DFT results

| crystal | symmetry | system | theory | D(E) averaged from about 0.4 eV below to about 0.4 eV above EF [states/eV per atom] |
|---|---|---|---|---|
| CuAg₃Au₁₂ | P4/mmm | neutral Ag interstitial (Agᵢ), 32-atom cell | BEEF-vdW | 0.267 |
| Cu₂AuPd₅ | I4/mmm | neutral C interstitial (Cᵢ), 32-atom cell | HISS | 0.434 |